Computed values

- AbC BaC structure of the antiparallel (AP) bilayer with MgCl2 above PtS2, stacking notation starts at the bottom, capitals mark anions, common in-plane lattice imposed on the layers: rev-vdW-DF2 with spin-orbit coupling (remark: not checked against measurements) highest valence-band energy minus the top-side vacuum energy, at 0.30 of the way from the Γ point to the K point -6.315 eV, fraction of the VBM state localized on layer 1 from the bottom 97 %, fraction of the VBM state localized on layer 2 from the bottom 3 %, E_C − E_vac (vacuum above, CBM at k = Γ + 0.46(M − Γ)) -4.660 eV, layer 1 character of the conduction-band minimum (bottom layer = 1) 99 %, layer 2 character of the conduction-band minimum (bottom layer = 1) 1 %
- a bilayer of GaSe-type Ga2SSe (Se-Ga-Ga-S from the bottom) on ZrS2 in AbC AccA stacking, sites lettered from the bottom, anions in capitals, strained to a common lattice: rev-vdW-DF2 with spin-orbit coupling (remark: not checked against measurements) highest valence-band energy minus the top-side vacuum energy, at 0.21 of the way from the Γ point to the K point -6.234 eV, fraction of the VBM state localized on layer 1 from the bottom 11 %, fraction of the VBM state localized on layer 2 from the bottom 89 %, CB edge position (M point) vs. top vacuum level -5.642 eV, layer 1 character of the conduction-band minimum (bottom layer = 1) 99 %, layer 2 character of the conduction-band minimum (bottom layer = 1) 1 %
- AbbA–BccB–CbbC–BaaB-stacked 4L GaSe, stacking listed bottom to top, anions in uppercase: DFT (LDA) (remark: not checked against measurements) VBM relative to the vacuum level above -5.369 eV, conduction band minimum relative to the top vacuum level -4.164 eV
- bilayer of α-In2Se3-type Ga2Te3 (fourfold side down) in AbBcA BcCaB stacking, stacking listed bottom to top, anions in uppercase: optB86b-vdW (remark: not checked against measurements; rough, as the gap is nearly or fully closed; a layer's own planes slip at some shifts, so it may keep its form only by symmetry) VBM relative to the vacuum level above -5.236 eV, conduction band minimum relative to the top vacuum level -5.293 eV